Calculated properties

1. gaseous P(OMe)3, name: trimethoxyphosphine: binary-encounter-Bethe (BEB) theory on G0W0 levels//ωB97X-D3(BJ) (remark: not checked against measurements) electron ionization (EI) cross-section peak energy 81 eV
2. wurtzite AlN (P63mc), C on N's site next to C on N's site, charge +3, spin 1/2, about Cs symmetry, nucleus: Al with 3 N at 1.81 to 2.19 Å, 2 C at 1.93 to 2.24 Å and 2 Al at 2.61 Å, 2.24 Å from the atom with the most spin: r2SCAN on HSE06 geometries (remark: the isotropic part lacks core polarization) ²⁷Al isotropic hyperfine coupling constant 151 MHz, b(²⁷Al) = (A∥ − A_iso)/2 14.9 MHz